PBEsol gives LaZr2Ga2 [I4/mmm] a density of states N(E) averaged over approximately EF ± 0.2 eV of 1.152 states/eV per atom. r²SCAN gives the ScNbP(010) surface [Pnma] (3.5 Å thick) a ⟨dNN⟩ of 2.527 angstrom, a distance between the top and bottom atomic planes of the slab of 1.788 angstrom and a shortest interatomic distance of 2.491 angstrom.